First-principles data

a mean-field microkinetic model on optB88-vdW//rev-vdW-DF2 (worse than guessing on published processes) run on thermally activated atomic layer deposition of TaSi2 on the Si termination of TaSi2(10-12) by alternating exposure to Ta[N(CH3)2]5 and then Si3H8, doses: 10 Pa for 2 s then 100 Pa for 10 s, with 5 s purges (remark: this model missed its lab check; the model has no sink for the precursor's carbon, so any that stays limits growth; saturation is unsure, as dense layers rebuild the surface; no growth of TaSi2, with solid SiC favoured; that may be false, as this functional puts deposition too far uphill) finished: net growth per cycle (GPC) of Si at 200 °C = 0.00 atoms/nm², net growth per cycle (GPC) of Ta at 200 °C = 0.00 atoms/nm², net growth per cycle (GPC) of Si at 300 °C = 0.00 atoms/nm², net growth per cycle (GPC) of Ta at 300 °C = 0.00 atoms/nm²
a mean-field microkinetic model on r2SCAN+rVV10//rev-vdW-DF2 (worse than guessing on published processes) run on thermal atomic layer deposition of TiSi2 on the Si-terminated (021) surface of C49-phase TiSi2 (lattice parameters a < c < b) using TiI4 followed by Si2H6, doses: 10 Pa for 2 s then 100 Pa for 10 s, with 5 s purges (remark: this model missed its lab check; some by-products' volatility is assumed; no growth of TiSi2; that may be false, as this functional puts deposition too far uphill; not yet steady) finished: net growth per cycle (GPC) of Si at 100 °C = 0.0074 atoms/nm², net growth per cycle (GPC) of Ti at 100 °C = 0.00 atoms/nm²
a mean-field microkinetic model on RPBE//rev-vdW-DF2 (worse than guessing on published processes) run on WF6/SiH4 thermal ALD of WSi2 (WF6 dosed first) on Si-terminated t-WSi2(112) (t = tetragonal), doses: 10 Pa for 2 s then 100 Pa for 10 s, with 5 s purges (remark: this model missed its lab check; some by-products' volatility is assumed; saturation is unsure, as dense layers rebuild the surface; no growth of WSi2; that may be false, as this functional puts deposition too far uphill; not yet steady) finished: net growth per cycle (GPC) of Si at 100 °C = 0.00 atoms/nm², net growth per cycle (GPC) of W at 100 °C = 0.00 atoms/nm², net growth per cycle (GPC) of Si at 200 °C = -0.0084 atoms/nm², net growth per cycle (GPC) of W at 200 °C = 0.00 atoms/nm², net growth per cycle (GPC) of Si at 300 °C = -0.12 atoms/nm², net growth per cycle (GPC) of W at 300 °C = 0.049 atoms/nm²